Computed values

| compound | system | functional | Al–O(leaving group) Wiberg bond index |
|---|---|---|---|
| third transition state in the aqueous cleavage of the Al-O bond of Al(OH)2(H2O)-OSi(OH)3 (a cluster model of a silicate of Al) by HF with H3O⁺ | 3 further explicit waters, etchant at 1 mol/L, its parts already together, a path on which the metal first binds the new group; at this point: Al-O breaks | ωB97M-V/SMD//B3LYP-D4 | 0.15 |